Calculated properties

HSE06 gives Zn2GaPN4 in #82 a calculated direct band gap of 4.41 eV, a mass per unit volume of 5.62 g/cm^3 and a ΔE vs. competing phases of 15 meV per atom.